r2SCAN+U predicts that Ba3MnMo2O9 (C2) has an electrons per atom (filled shells, O 2p) of 5.0 and a band centre from the valence band top (filled shells, O 2p) of -3.82 eV.
r²SCAN predicts that orthorhombic La$_2$Pd$_8$Sb (Amm2) has a states at the Fermi level per eV per atom of its element (La 5d) of 0.30, a states at the Fermi level per eV per atom of its element (La 4f) of 0.043, a states at the Fermi level per eV per atom of its element (Pd 4d) of 0.25, a states at the Fermi level per eV per atom of its element (Sb 5s) of 0.034 and a states at the Fermi level per eV per atom of its element (Sb 5p) of 0.49.
r2SCAN+U gives monoclinic UB$_4$O$_8$ (C2/c) an other spins edge below the valence band top of 1.60 eV and an other spins edge above the conduction band bottom of 1.16 eV.
r²SCAN predicts that Sc2FeCo5B2 (P4/mbm) has a mean Bader charge (Sc) of 1.53 e, a mean Bader charge (Fe) of 0.17 e, a mean Bader charge (Co) of -0.41 e and a mean Bader charge (B) of -0.61 e.
r2SCAN+U gives monoclinic ZnMnGe$_2$O$_6$ (C2/c) a volume of 12.3 Å³/atom.
HSE gives C16H12O5S (P-1) a computed band gap of 3.53 eV.
r²SCAN predicts that FeCu6Zn12 (R-3) has a nearest neighbours (Fe–Cu) of 2.50 Å, a nearest neighbours (Cu–Zn) of 2.51 Å and a nearest neighbours (Zn–Zn) of 2.54 Å.
r2SCAN+rVV10 gives monoclinic C$_4$H$_{10}$SeSn (P2$_1$/c) an electrons per atom (filled shells, Sn 5s) of 1.1, a band centre from the valence band top (filled shells, Sn 5s) of -7.72 eV, an electrons per atom (filled shells, Sn 5p) of 1.9, an electrons per atom (filled shells, C 2p) of 3.6, a band centre from the valence band top (filled shells, C 2p) of -4.84 eV and an electrons per atom (filled shells, H 1s) of 0.6.
r²SCAN gives orthorhombic MgCu$_{14}$Si (Amm2) a resistivity times mean free path along worst axis of 12.0 ×10⁻¹⁶ Ω m².
r²SCAN gives hexagonal Hf$_2$Ir$_3$Al (P6$_3$/mmc) a unscreened plasma energy of free electrons of 3.79 eV, a least unscreened plasma energy over polarisations of 3.35 eV, a lowest plasmon of 19.90 eV, a plasmonic quality −ε1/ε2 at 633 nm of 0.08, a sunlight absorbed by an opaque piece of 42 % and a daylight through a 10 nm film of 22 %.
r²SCAN gives BiKP2S6 (P21) a bulk modulus of 16 GPa.
r2SCAN+rVV10 gives GaTeI7 (Pc) a volume of 44.8 Å³/atom.